Q: What does ωB97M-V//ωB97X-D3(BJ) give for the gas-phase dissociation TiF4(OMe2) → TiF3(OMe2) + F (remark: not checked against measurements)?
A: The bond dissociation energy (BDE) at 0 K is 5.30 eV.

Task: estimate the rev-vdW-DF2 result for the reaction BO* → B* + O* on Al-terminated Al3Ti(110) (remark: not checked against measurements; the surface itself rearranges).
Answer: energy of reaction with all species adsorbed separately 0.29 eV

Task: estimate the ωB97M-V//ωB97X-D3(BJ) result for the gas-phase dissociative electron attachment e⁻ + 1-C4F8 → CF3CFCFCF2 + F⁻ (parent molecule: octafluoro-1-butene) (remark: not checked against measurements).
Answer: thermochemical threshold E_th(0 K) 1.19 eV

Q: What does harmonic transition-state theory on optB88-vdW//rev-vdW-DF2 give for the reaction Al(EtCp)(CH3)* → Al(CH3)* + (EtCp)* on Al/Ir-terminated IrAl(110) (remark: the same calculation in rev-vdW-DF2 missed its lab check on barriers)?
A: The base-10 logarithm of the forward reaction rate constant in s⁻¹ at 200 °C is 10.5, the base-10 logarithm of the forward reaction rate constant in s⁻¹ at 300 °C is 10.9, the base-10 logarithm of the forward reaction rate constant in s⁻¹ at 400 °C is 11.2 and the log10 k_b (s⁻¹ per site, unit coverages) at 300 °C is 9.0.

Task: estimate the transition-state theory on rev-vdW-DF2//r²SCAN+rVV10 result for the reaction O-H* + butanal → O-(butanal·H)* on OH-terminated a-WO₃ (4.1 OH/nm²) as a model for tungsten native oxide (lateral cell area 1.46 nm², under 10 Pa of gas) (remark: this method missed its lab check on sticking probabilities; one patch of a glass that a learned potential made).
Answer: Arrhenius activation energy of the surface reaction starting from the adsorbed state at 250 °C 0.48 eV, log10[k(250 °C)/s⁻¹] for the adsorbed precursor state reacting 7.1, log10 of the rate constant of the reverse reaction in s⁻¹ at 250 °C 12.2 and log₁₀ of the forward reaction rate per surface site (s⁻¹) at 250 °C, back reaction ignored 2.6

Task: estimate the optB86b-vdW on r²SCAN geometries result for dissolved Au in TaC (tantalum carbide) (Fm3̄m, cubic) (rich limits from the elemental reference phases or the onset of spontaneous vacancy formation, neglecting secondary compound phases) (remark: the same calculation in r2SCAN missed its lab check).
Answer: equilibrium activation energy Q for diffusion via C vacancies in the Ta-rich limit, measured from its lowest-energy site 3.39 eV and C-rich equilibrium activation enthalpy of diffusion via V_C, with its most stable site as the zero of energy 3.99 eV

Q: What does rev-vdW-DF2 give for an ordered monolayer of the thiol C12H23F3S (R-SH → RS* + H*, R = 12,12,12-trifluorododecyl, H* on a surface anion) on bare m-HfO₂(1̄11) surface (2.29 × 10¹⁴ molecules/cm², 1 per cell)?
A: The number of gauche torsions along the tails, N_g is 0 per cell, the average number of molecule–surface bonds is 2 per molecule and the bond length ⟨r(S_mol–Hf_surf)⟩ is 2.75 angstrom.

Q: What does LAK on r²SCAN geometries give for the O atom (of those within 4 Å) whose 1s level changes most at an O vacancy holding one H (charge +1) in non-crystalline In–Ga–Zn oxide with [In]:[Ga]:[Zn] = 4:1:1 (remark: such values missed their lab check; a learned potential made the glass; some sites include a lasting rearrangement of the glass)?
A: The mean magnitude of the ¹⁷O quadrupolar coupling constant C_Q over 12 sites is 3.13 MHz, the minimum magnitude of the ¹⁷O quadrupolar coupling constant C_Q over 12 sites is 1.64 MHz, the maximum absolute nuclear quadrupole coupling constant C_Q of oxygen-17 among 12 sites is 5.01 MHz and the ¹⁷O C_Q magnitude std. dev. (1σ, 12 sites) is 1.10 MHz.

Q: What does rev-vdW-DF2 give for the band of the symmetric N-H stretch of weakly hydrogen-bonded NH2 bonded to Si (7 modes per cell) at the reacting site before the step N-H* + MoCl5 → N-MoCl4* + HCl on β-Si₃N₄(0001) with NH₂ and NH coverages of 6.0 and 6.0 nm⁻² (cell area 1.5 nm²) (remark: such values missed their lab check in r2SCAN+rVV10)?
A: The ω_harm (intensity-weighted mean) is 3392 1/cm.

Task: estimate the a collision-limit estimate on ωB97M(2)//PBE0-D3(BJ) result for the gas-phase reaction Rh(Me-amd)(C2H4)2 → Rh(C2H4)2 + Me-amd (Me-amd: N,N'-dimethylacetamidinato) (remark: not checked against measurements; far from the other functionals).
Answer: log10 of an upper bound on the high-pressure rate constant in s⁻¹ at 200 °C -19.1, log10 of an upper bound on the high-pressure rate constant in s⁻¹ at 300 °C -12.3 and log10 of an upper bound on the high-pressure rate constant in s⁻¹ at 400 °C -7.6

Q: What does RPBE//rev-vdW-DF2 give for the elementary step *C₆H₆ → *cyclo[CCHCHCHCHCH] + *H on the Cu(111) facet (remark: not checked against measurements)?
A: The energy of reaction with all species adsorbed separately is 1.06 eV.

Q: What does ωB97M-V/SMD//B3LYP-D4 give for the first intermediate in the aqueous cleavage of the Ge-O bond of Ge(OH)3-OGe(OH)3 (a cluster model of GeO2) by HCl (3 further explicit waters, etchant at 1 mol/L, its parts already together, associative path; at this point: adduct)?
A: The Ge-O Wiberg bond order (bond to the leaving group) is 0.56, the intrinsic atomic orbital (IAO) charge on the Ge center is 1.62 e, the net atomic charge of the leaving O from IAO population analysis is -0.92 e and the Ge-Cl WBO (newly formed bond) is 0.51.

Task: estimate the r²SCAN with HSE06 band edges result for an indium dopant on a carbon site in 4H-SiC (lattice site of multiplicity 2 and Wyckoff letter b, bonded to 4 Si, bond lengths averaging 1.88 Å) (remark: a charge may not be stable; this method missed its lab check).
Answer: maximum stable charge state, q_max 4 e

Task: estimate the r2SCAN result for the Al adatom on the CsCl-type ScAl(100) surface with Al termination (bulk-truncated surface, most stable termination) (remark: not checked against measurements).
Answer: ν* (Vineyard) 2.0 THz and magnitude of the transition-state imaginary frequency ν‡ 2.2 THz

Task: estimate the r2SCAN result for B migration by the vacancy mechanism in C (Fd-3m) (path: the lowest for long-range travel, on C's site, paired with a vacancy of C, charge -1) (remark: this method missed its lab check).
Answer: minimum eigenvalue of ΔP_ij = P_ij(saddle) − ⟨P_ij(ground state)⟩, averaged over orientations, P being the elastic dipole tensor (positive for expansion) -26.8 eV, second-largest eigenvalue of the migration dipole tensor P_sad − ⟨P_gs⟩, ground state averaged over its orientations, positive sign for dilation 8.9 eV and largest principal value of the saddle-point elastic dipole tensor relative to the orientationally averaged ground-state dipole tensor (positive for lattice expansion) 14.5 eV

Q: What does r²SCAN+rVV10 give for rock salt ZnO with uncompensated vacancies on 6.25% of the O sites (fully relaxed Zn₄₈O₄₅ supercell) (remark: this method missed its lab check; an electronic state is unsure)?
A: The energy relative to the wurtzite phase is 191.7 meV per formula unit.